Computed values

We ran r²SCAN on tetragonal NaAgH2 (I-42d) and found that its volume per atom is 13.1 Å^3/atom. When GaP:Mg ([Mg] = 5×10¹⁶ cm⁻³, ε = +0.28%) is calculated with effective-mass theory with HSE06 parameters and dopant level, the dopant ionization energy is 47.0 meV and the root-mean-square radius is 2.45 nm.